DFT results

Bi2OS2 in No. 129, -1.5% isotropic strain within the (110) plane / MACE-MPA-0+D3(BJ) (machine-learned potential) / strain energy per atom: 5.102 meV per atom / mean in-plane normal stress in the tension-positive convention: -2.618 GPa